the SmNb$_2$N$_4$(001) surface (Pnma) was studied in r²SCAN, where its surface energy σ equals 1.41 J/m^2.
Within r²SCAN, the Y$_3$AlO$_6$(110) surface (Cmc2$_1$) is found to have a surface energy σ of 1.14 J/m^2.